single Mo adatom at a close-packed step of Cu(100) by DFT (PBEsol) (remark: the adatom is metastable, as it's lower once it enters or rearranges the surface) => step attachment energy at the ascending step edge, relative to the terrace (negative if bound to the step) -0.726 eV
a single Ir adatom at an A step (with a square microfacet), with Ru in every second site of its edge, of Ir(111) by r2SCAN+rVV10 (remark: the slab's magnetism may be an artefact; the added element's arrangement is assumed) => step attachment energy at the ascending step edge, relative to the terrace (negative if bound to the step) -1.612 eV
isolated Cu atom adsorbed at the B-type ledge of Pt(111) (triangular microfacet geometry) by DFT (PBEsol) => step attachment energy at the ascending step edge, relative to the terrace (negative if bound to the step) -0.660 eV
single Cu adatom at an A step (with a square microfacet) of fcc Co(111) by r2SCAN+rVV10 => step attachment energy at the ascending step edge, relative to the terrace (negative if bound to the step) -0.556 eV
single Mo adatom at an Ni-substituted close-packed step of Mo(110), with every second edge atom replaced by Ni by DFT (PBEsol) (remark: the adatom is metastable, as it's lower once it enters or rearranges the surface; the added element's arrangement is assumed) => step attachment energy at the ascending step edge, relative to the terrace (negative if bound to the step) -0.652 eV
single Rh adatom at a step running parallel to the close-packed rows of Rh(100) by DFT (PBEsol) => step attachment energy at the ascending step edge, relative to the terrace (negative if bound to the step) -0.486 eV